Computed values

Compound; System; Functional; Entropy of activation at 298 K and 1 bar (doublet pathway, from separated reactants) [J/(mol K)]; ZPE correction to the doublet barrier height measured from the isolated reactants [kJ/mol]
gas-phase reaction MoCl5 + Si(OH)2(OSiH3)2 → Mo(OSi(OH)(OSiH3)2)Cl4 + HCl; "second reactant: a molecular model of a geminal silanol; surface modeled: silica"; ωB97X-D3(BJ); -213.6; -8.2